DFT results

| Crystal | System | Functional | Remark | Result |
|---|---|---|---|---|
| silanol-terminated SiO$_2$(101) in the α-cristobalite structure, α$_{OH}$ = 4.9 OH/nm² (single silanols only) | reaction O-H* + BCl3 → O-BCl2* + HCl (first ligand exchange), 1.63 nm² cell | r²SCAN+rVV10 | not checked against measurements | reactant adsorption energy (negative if bound) -0.67 eV; energy change from the separated reactants to the separated products, at the energetically preferred site found -0.67 eV |
| chlorine-terminated Si(001)-2×1 surface, in-plane strain +1.5% (positive = tensile) | reaction H2(g) + Cl* → H* + HCl(g) (exchange with a surface group; the two bonds swap partners) at a surface Si atom, 2.44 nm² cell | r²SCAN+rVV10 | not checked against measurements | reactant adsorption energy (negative if bound) -0.03 eV; reaction energy from separated reactants to separated products 0.79 eV; product-complex energy relative to the separated reactants (products adsorbed, not yet desorbed) 0.65 eV; ΔE$_{des}$ of the gaseous product 0.14 eV |
| α-AlF3(01-12) at its fivefold site | ligand transfer F* + TiCl4 → Cl* + TiFCl3, which hands Cl to a top Al atom (originally bonded to 5 F), 1.92 nm² cell | ωB97M-V//r²SCAN+rVV10 | not checked against measurements | reactant adsorption energy before reaction (negative means binding) -1.55 eV; final-state energy before desorption, relative to the separated reactants -0.49 eV |
| amorphous HfO2 with 6.7 OH per nm² | reaction O-H* + ZrCl4 → O-ZrCl3* + HCl (first ligand exchange), 1.19 nm² cell | RPBE//r²SCAN+rVV10 | not checked against measurements; one patch of a glass that a learned potential made | reactant adsorption energy (negative if bound) -0.86 eV; reaction energy from separated reactants to separated products -0.33 eV; energy change from the separated reactants to the separated products, at the energetically preferred site found -0.31 eV; product-complex energy relative to the separated reactants (products adsorbed, not yet desorbed) -0.03 eV; ΔE$_{des}$ of the gaseous product -0.30 eV |